crystal	symmetry	method	result
CoIr	P-6m2	r2SCAN	field gradient Vzz (Ir) -0.45 ×10²¹ V/m²; field gradient's asymmetry (Ir) 0.00
Y3IrPtIn3	P-6	r2SCAN	field gradient Vzz (Pt) 30.7 ×10²¹ V/m²; field gradient's asymmetry (Pt) 0.00
Co5Ni6Ir	Immm	r2SCAN	field gradient Vzz (Ir) -5.05 ×10²¹ V/m²; field gradient's asymmetry (Ir) 0.29; quadrupole coupling size (Ir) 99.7 MHz; highest NQR line (Ir) 50.5 MHz
CaV2Ir2	I4/mmm	r2SCAN	field gradient Vzz (Ir) -25.6 ×10²¹ V/m²; field gradient's asymmetry (Ir) 0.00; quadrupole coupling size (Ir) 504 MHz; highest NQR line (Ir) 252 MHz
NiIrF6	P-31c	r²SCAN+U	field gradient Vzz (Ni) 0.114 ×10²¹ V/m²; quadrupole coupling size (Ni) 0.448 MHz; highest NQR line (Ni) 0.224 MHz; field gradient Vzz (Ir) 44.1 ×10²¹ V/m²; field gradient's asymmetry (Ir) 0.00
Co2FeO4	P4122	r²SCAN+U	field gradient Vzz (Fe) -2.75 ×10²¹ V/m²; field gradient's asymmetry (Fe) 0.35
Ni2AuTe3	P-3m1	r2SCAN	field gradient Vzz (Au) -5.35 ×10²¹ V/m²; field gradient's asymmetry (Au) 0.00; quadrupole coupling size (Au) 70.8 MHz; highest NQR line (Au) 35.4 MHz
Hf6AuAl2	P-62m	r2SCAN	field gradient Vzz (Au) 44.1 ×10²¹ V/m²; field gradient's asymmetry (Au) 0.00; quadrupole coupling size (Au) 583 MHz; highest NQR line (Au) 292 MHz
MgPd5Pt2	Pbam	r2SCAN	field gradient Vzz (Pt) -1.26 ×10²¹ V/m²; field gradient's asymmetry (Pt) 0.70
Ni2Pt3Ga3	P63/mcm	r2SCAN	field gradient Vzz (Pt) 2.76 ×10²¹ V/m²; field gradient's asymmetry (Pt) 0.26
AgCuHgSiS4	I-4	r2SCAN	field gradient Vzz (Ag) 0.00 ×10²¹ V/m²; field gradient Vzz (Hg) 19.8 ×10²¹ V/m²
Pt2NiSn	P4/mmm	r2SCAN	field gradient Vzz (Pt) -17.7 ×10²¹ V/m²; field gradient's asymmetry (Pt) 0.42
PtCuAu6	P4/mmm	r2SCAN	field gradient Vzz (Pt) 1.91 ×10²¹ V/m²; field gradient's asymmetry (Pt) 0.00
CaYZnIn	P4mm	r2SCAN	field gradient Vzz (In) -7.12 ×10²¹ V/m²; field gradient's asymmetry (In) 0.00
Au2InBi2	P63/mmc	r²SCAN+rVV10	field gradient Vzz (Au) -7.80 ×10²¹ V/m²; field gradient's asymmetry (Au) 0.00; quadrupole coupling size (Au) 103 MHz; highest NQR line (Au) 51.6 MHz
BaAuGe2	Cmcm	r2SCAN	field gradient Vzz (Au) 8.32 ×10²¹ V/m²; field gradient's asymmetry (Au) 0.07
Cu2HgI3Br	Cm	r²SCAN+rVV10	field gradient Vzz (Hg) 11.1 ×10²¹ V/m²; field gradient's asymmetry (Hg) 0.49
La2ZnIrO6	R-3	r2SCAN	field gradient Vzz (Ir) -26.4 ×10²¹ V/m²; field gradient's asymmetry (Ir) 0.76; quadrupole coupling size (Ir) 520 MHz; highest NQR line (Ir) 284 MHz
Ir4Al	I4/m	r2SCAN	field gradient Vzz (Ir) 7.41 ×10²¹ V/m²; field gradient's asymmetry (Ir) 0.66; quadrupole coupling size (Ir) 146 MHz; highest NQR line (Ir) 78.3 MHz
La4IrSn	P21/m	r2SCAN	field gradient Vzz (Ir) 19.0 ×10²¹ V/m²; field gradient's asymmetry (Ir) 0.96; quadrupole coupling size (Ir) 375 MHz; highest NQR line (Ir) 214 MHz
(NH4)4HgBr6	P4/mnc	r²SCAN+rVV10	field gradient Vzz (Hg) -38.5 ×10²¹ V/m²; field gradient's asymmetry (Hg) 0.00; quadrupole coupling size (Hg) 361 MHz; highest NQR line (Hg) 180 MHz
TiRhPtGa	I-4m2	r2SCAN	field gradient Vzz (Pt) 0.18 ×10²¹ V/m²; field gradient's asymmetry (Pt) 0.00
ScPtZn11	C2/m	r2SCAN	field gradient Vzz (Pt) -2.83 ×10²¹ V/m²; field gradient's asymmetry (Pt) 0.06
BaAgAu2Zn	I-4m2	r2SCAN	field gradient Vzz (Au) -18.5 ×10²¹ V/m²; field gradient's asymmetry (Au) 0.23; quadrupole coupling size (Au) 244 MHz; highest NQR line (Au) 123 MHz